First-principles data

| crystal | space group | case | experiment | method | remark | result |
|---|---|---|---|---|---|---|
| Li2SeO4·H2O | No. 4 | valence-band holes | - | HSE06 + spin-orbit coupling | The holes are so heavy that they may hop rather than move in bands, which the calculation assumes | thermoelectric power at 600 K and a carrier density of 1e+18 cm⁻³ 866 μV/K; thermoelectric power at 600 K and a carrier density of 1e+19 cm⁻³ 668 μV/K; thermoelectric power at 600 K and a carrier density of 1e+20 cm⁻³ 470 μV/K; thermoelectric power at 600 K and a carrier density of 1e+21 cm⁻³ 271 μV/K |
| Na2GeO3 (sodium germanate) | No. 36 | - | refractive index = 1.59 (orthorhombic, at 589 nm, single value) | r²SCAN | - | high-frequency dielectric constant ε∞ 2.57; phonon contribution to the static permittivity 3.13; refractive index n 1.60; birefringence 0.023; reflectance R (hν < Eg) 0.054; electronic polarizability 6.77 Å³ per formula unit |
| Ca2Ni7P4 | No. 31 | - | - | GGA-PBEsol | - | energy below which phonons contribute half of the electrical resistivity at 77 K 17 meV |
| Sr2Cu2S3 | No. 12 | CB electrons | - | HSE06 + spin-orbit coupling | - | max. power factor/τ (T = 300 K) 7.1 ×10¹⁰ W/(m K² s); max. power factor/τ (T = 600 K) 19 ×10¹⁰ W/(m K² s); max. power factor/τ (T = 900 K) 31 ×10¹⁰ W/(m K² s) |
| Ta2Ru3Sn2 | No. 160 | - | - | HSE | - | high-frequency dielectric constant ε∞ 21.4; refractive index n 4.63; birefringence 0.136; reflectance R (hν < Eg) 0.416; electronic polarizability 25.4 Å³ per formula unit |
| Ca4As2S | No. 122 | 600 K | - | r²SCAN | - | a-axis lattice thermal conductivity 1.0 W m-1 K-1; κ_lat (b axis) 1.0 W m-1 K-1; lattice thermal conductivity along the c axis 1.3 W m-1 K-1 |
| BaRuOF4 | No. 57 | - | - | r²SCAN | - | average on-site force constant of Ba 80 N/m; average on-site force constant of Ru 619 N/m; average on-site force constant of O 230 N/m; average on-site force constant of F 114 N/m |
| Ba3YInS6 | No. 167 | - | - | r2SCAN+rVV10 | - | atomic volume 26 Å³/atom |
| cubic silver oxide | No. 224 | - | - | r2SCAN + spin-orbit coupling | The undoped crystal's own electrons and holes change the coefficient by 10 μV/K or more up to 10¹⁹ per cm³ at 300 K, up to 10²⁰ at 600 K and up to 10²⁰ at 900 K, and the second set's often at heavier doping and lower temperature too. Those values, of which some even have their sign reversed, hang on the gap, and on giving electrons and holes the same relaxation time. r2SCAN usually makes a gap too narrow. HSE06 gives these bands a gap of 0.99 eV | undoped thermopower S at room temperature with relaxation time inversely proportional to the DOS -123 μV/K; undoped thermopower S at 600 K with relaxation time inversely proportional to the DOS -147 μV/K; undoped thermopower S at 900 K with relaxation time inversely proportional to the DOS -146 μV/K |
| Sr4Bi6O19 | No. 197 | - | - | HSE06 + spin-orbit coupling | - | undoped electrical conductivity over relaxation time at 900 K 0.0014 ×10¹⁸ per Ω m s |
| Ba3Te2Se | No. 71 | - | - | r2SCAN + spin-orbit coupling | - | a-axis electrical conductivity per relaxation time σ/τ of the undoped material at 900 K 0.00015 ×10¹⁸ per Ω m s; σbb/τ at zero doping and T = 900 K 0.00016 ×10¹⁸ per Ω m s; σc/τ (undoped, 900 K) 0.00012 ×10¹⁸ per Ω m s |
| CsSbO2 | No. 15 | 300 K | - | r²SCAN | - | v_median of heat carriers along the axis of largest κ 1.9 km s⁻¹; median phonon scattering time for heat-carrying modes in the direction of best heat conduction 3.2 ps |